DFT results

PBEsol predicts that an isolated Ni atom adsorbed on the basal plane of single-layer 1T-HfSe2 (remark: the same calculation in r2SCAN+rVV10 missed its lab check on barriers) has a hopping diffusion barrier in the easiest direction of 1.035 eV.

r2SCAN+rVV10 gives B₁/h-BN monolayer (single adatom) (remark: this method missed its lab check on barriers) a hopping diffusion barrier in the easiest direction of 0.298 eV.

r2SCAN+rVV10 predicts that an adsorbed Ir monomer on compressively strained Al(111) (3%, biaxial) (remark: not checked against measurements) has a hopping diffusion barrier in the easiest direction of 0.255 eV and a barrier for exchange with a surface atom of 0.502 eV.

rev-vdW-DF2 gives a single Cl adatom on one-layer MoTe2 (remark: the same calculation in r2SCAN+rVV10 missed its lab check on barriers) a hopping diffusion barrier in the easiest direction of 0.025 eV.